{"formula": "Mg2SiO4", "sg": "P-3m1", "case": "point defect Pt_Mg (site 2 of 2), dopant: Pt, 6.25%", "xc": "MS-B86bl", "total spin magnetic moment of the cell [Bohr magnetons]": 1.998, "highest spin moment of any atom [Bohr magnetons]": 1.292}